Computed values

HfI4 on an initially clean (110) surface of RuAl (molecularly adsorbed at 1.00 per nm²) was studied in rev-vdW-DF2 (remark: partly dissociated, with a bond stretched by over 18%), where its shortest adsorbate–surface Hf–Ru distance equals 2.52 angstrom.

adsorbed HfCl4 on bare Ru(10-10) (molecularly adsorbed at 1.09 per nm²) was studied in r2SCAN+rVV10, where its shortest adsorbate–surface Hf–Ru distance equals 2.56 angstrom, its shortest adsorbate–surface Cl–Ru distance equals 2.43 angstrom and its largest-magnitude change in Hf-Cl bond length on adsorption (signed) equals 0.212 angstrom.